At the DFT-r2SCAN level, orthorhombic AlY4Si3 (No. 25) (remark: metallic, and in good metals electrons carry most of the heat) shows a Pugh's ductility index (B/G) of 1.36, a longitudinal acoustic velocity of 6.29 km/s, a transverse elastic wave velocity vt of 3.83 km/s, an average speed of sound of 4.23 km/s, a Debye temperature TD of 446 K and a glass limit of κ_lat of 0.97 W/(m K).
At the r2SCAN+rVV10 level, orthorhombic GaZnSr3 (No. 63) (remark: metallic, and in good metals electrons carry most of the heat) shows a Pugh's ductility index (B/G) of 1.46, a longitudinal acoustic velocity of 3.40 km/s, a transverse elastic wave velocity vt of 2.03 km/s, an average speed of sound of 2.25 km/s, a Debye temperature TD of 208 K and a glass limit of κ_lat of 0.40 W/(m K).
At the DFT-r2SCAN level, orthorhombic cadmium orthostannate (Cd2SnO4) (No. 55) shows a Pugh's ductility index (B/G) of 2.96, a longitudinal acoustic velocity of 5.45 km/s, a transverse elastic wave velocity vt of 2.63 km/s, an average speed of sound of 2.96 km/s, a Debye temperature TD of 377 K and a glass limit of κ_lat of 1.1 W/(m K).
At the r2SCAN+rVV10 level, monoclinic InBaGe2S6 (No. 15) (remark: metallic, and in good metals electrons carry most of the heat) shows a Pugh's ductility index (B/G) of 3.09, a longitudinal acoustic velocity of 4.15 km/s, a transverse elastic wave velocity vt of 1.97 km/s, an average speed of sound of 2.22 km/s, a Debye temperature TD of 228 K and a glass limit of κ_lat of 0.53 W/(m K).
At the DFT-r2SCAN level, Nb6AlSn (Amm2) (remark: metallic, and in good metals electrons carry most of the heat) shows a Pugh's ductility index (B/G) of 2.43, a longitudinal acoustic velocity of 5.65 km/s, a transverse elastic wave velocity vt of 2.91 km/s, an average speed of sound of 3.26 km/s, a Debye temperature TD of 370 K and a glass limit of κ_lat of 0.93 W/(m K).
According to DFT-r2SCAN, PdAuGa (P-62m) (remark: metallic, and in good metals electrons carry most of the heat) has a Pugh's ductility index (B/G) of 3.81, a longitudinal acoustic velocity of 3.90 km/s, a transverse elastic wave velocity vt of 1.72 km/s, an average speed of sound of 1.94 km/s, a Debye temperature TD of 231 K and a glass limit of κ_lat of 0.65 W/(m K).
At the r2SCAN+U level, monoclinic manganese metavanadate (MnV2O6) (No. 15) shows a Pugh's ductility index (B/G) of 1.91, a longitudinal acoustic velocity of 5.26 km/s, a transverse elastic wave velocity vt of 2.92 km/s, an average speed of sound of 3.25 km/s, a Debye temperature TD of 401 K and a glass limit of κ_lat of 1.1 W/(m K).
At the r2SCAN+U level, cubic Mn7SrO12 (remark: metallic, and in good metals electrons carry most of the heat) shows a Pugh's ductility index (B/G) of 2.40, a longitudinal acoustic velocity of 7.54 km/s, a transverse elastic wave velocity vt of 3.90 km/s, an average speed of sound of 4.37 km/s, a Debye temperature TD of 599 K and a glass limit of κ_lat of 1.8 W/(m K).